Calculated properties

Crystal & Space group & Case & lab value & Theory & Result \\
\hline
CsYW2O8 & P-3m1 & - & - & HSE06 hybrid DFT & calculated band gap E$_{g}$ 6.3 eV \\
trigonal Ge$_{2}$Sb$_{2}$Te$_{5}$ & - & - & formation enthalpy = -96.16 kJ/mol, or -0.1107 eV/atom (layered tetradymite-like, 298 K, silver-saturated, extrapolated from 455-505 K, EMF of galvanic cells) & rev-vdW-DF2 & formation energy per atom -0.1 eV per atom \\
Na3LiGe2O6 & C2/m & - & - & r2SCAN meta-GGA & density ρ 4.47 g/cc; energy above the lowest-energy combination of other phases 27 meV/atom; cohesive energy of the solid 4.44 eV per atom \\
antiperovskite Ca3SnO & Pm-3m & - & - & DFT (PBE) & density ρ 3.72 g/cc; energy above the lowest-energy combination of other phases -53 meV/atom; cohesive energy of the solid 4.03 eV per atom; D(E$_{F}$) 0.01 per eV per atom \\
K$_{3}$VO$_{4}$ & I$\bar{4}$2m & - & - & r2SCAN meta-GGA & density ρ 2.60 g/cc; cohesive energy of the solid 4.64 eV per atom \\
BaCu$_{2}$TiS$_{4}$ & P2 & - & - & r²SCAN+rVV10 & relative mass taken up as O$_{2}$ in the first step 3.6 % \\
K$_{2}$Mg$_{2}$BiSb & P4/nmm & gap: HSE06, wavelength: 589, thickness: 500 & - & r²SCAN with independent particles and HSE06's gap, at long wavelengths & long-wavelength refractive index (IPA) 2.84; independent-particle birefringence Δn in the long-wavelength limit 0.099 \\
RbLuS$_{2}$ & R$\bar{3}$m & - & - & r²SCAN+rVV10 & density ρ 5.24 g/cc; energy above the lowest-energy combination of other phases -209 meV/atom; cohesive energy of the solid 5.02 eV per atom \\